According to r2SCAN, La4Pt2Au3 (space group No. 164) has a plasma frequency ωp of 3.52 eV, a Fermi-surface rms average of vF of 4.29 ×10⁵ m/s, a resistivity–mean free path product (ρλ) of 18.4 ×10⁻¹⁶ Ω m², a ħω_p,min of 2.70 eV, a ħω_p (max) of 3.86 eV and a ρλ along the most favorable axis of 15.4 ×10⁻¹⁶ Ω m². At the r2SCAN level, HfZrAs (space group No. 189) shows an electronic density of states at the Fermi level N(EF) of 0.47 per eV per atom. At the r2SCAN+U+rVV10 level, V3SeCl7 (space group Cm) shows a me* of 11.00 mₑ. According to r2SCAN, BaSr3Al8 (space group P3m1) has a reflectance at 450 nm of 56 %, a reflectance at 550 nm of 55 %, a reflectance at 633 nm of 57 % and a reflectance at 650 nm of 59 %.